Computed values

pristine TiN(100), reaction SiH3(nBu) → SiH2(nBu)* + H* (SiH3(nBu) = butylsilane), surface cell area 1.16 nm², p = 10 Pa; transition-state theory on r²SCAN+rVV10 (remark: this method missed its lab check on sticking probabilities; assumes that the H is carried off); log10 of the net rate per site in s⁻¹, ignoring competing reactions (150 °C) 1.6; log10 of the net rate per site in s⁻¹, ignoring competing reactions (250 °C) 1.2; log10 of the net rate per site in s⁻¹, ignoring competing reactions (350 °C) 0.9; log10 of the net rate per site in s⁻¹, ignoring competing reactions (450 °C) 0.7
Ti(N(CH3)2)2(C2H5)Cl adsorbed on Al-terminated γ-TiAl(110); RPBE//rev-vdW-DF2 (remark: the same calculation in rev-vdW-DF2 missed its lab check); formation energy (against Ti(s), CH4(g), NH3(g), HCl(g) and H2(g)) 3.93 eV
gas-phase dissociative ionization e⁻ + nOctSH → CH3CH2CH2CH2CH2CH2CH2⁺ (rearranged) + CH2SH + 2 e⁻, parent molecule: 1-octanethiol; ωB97M-V//ωB97X-D3(BJ) (remark: not checked against measurements); thermochemical threshold energy at 0 K 10.26 eV
Al1 As4 In3 (P-43m, no. 215), boron at the aluminum position (B_Al), chemically ordered alloy; r²SCAN+rVV10 with HSE06 band edges; only stable charge 0.00 e